DFT results

Task: estimate the r2SCAN+rVV10 result for Ba2Au3ZnSb4 (space group P-4m2).
Answer: mean Bader basin volume (Ba) 27.1 Å³, mean Bader basin volume (Au) 26.4 Å³, mean Bader basin volume (Zn) 18.1 Å³ and mean Bader basin volume (Sb) 27.9 Å³

Q: What does r2SCAN give for Na4Sc3NpSe8 (space group R-3m)?
A: The mean Bader basin volume (Na) is 9.6 Å³, the mean Bader basin volume (Sc) is 11.1 Å³, the mean Bader basin volume (Np) is 21.0 Å³ and the mean Bader basin volume (Se) is 36.6 Å³.